Calculated properties

Task: estimate the r2SCAN on r2SCAN+rVV10 geometries result for a free-standing (001) film of 2 cation layers cut from monoclinic (P21/c) HfO2 (with 2 H2O taken up on each face per 26 Å² cell) (remark: the same calculation in r2SCAN+rVV10 missed its lab check).
Answer: specific surface energy (mean of both faces, relative to the crystal and free H2O at 0 K) -0.1 J m⁻² and ΔE$_{ads}$ per H$_{2}$O vs. the bare slab (exothermic if negative) -1.722 eV

Q: What does LDA on r2SCAN+rVV10 geometries give for a free-standing (010) slab of monoclinic (P21/c) Hf$_{0.5}$Zr$_{0.5}$O$_{2}$ with 8 cation layers (Hf and Zr alternating from plane to plane, clean and uncapped) (remark: not checked against measurements)?
A: The specific surface energy (mean of both faces) is 1.7 J m⁻², the energy with respect to the bulk monoclinic (P21/c) phase is 344.9 meV per cation and the magnitude of the vacuum-level offset between the two faces is 0.03 eV.

Task: estimate the HSE06 on r2SCAN+rVV10 geometries result for a free-standing (010) slab of nonpolar orthorhombic (Pbcn) ZrO$_{2}$ with 4 cation layers (bare slab, Miller indices for a 5.0 × 5.6 × 5.2 Å cell) (remark: not checked against measurements; the Pbcn crystal isn't quite a minimum; it may have no barrier to the lower form; only metastable).
Answer: specific surface energy (mean of both faces) 2.4 J m⁻², energy with respect to the bulk monoclinic (P21/c) phase 1099.0 meV per cation and magnitude of the vacuum-level offset between the two faces 0.01 eV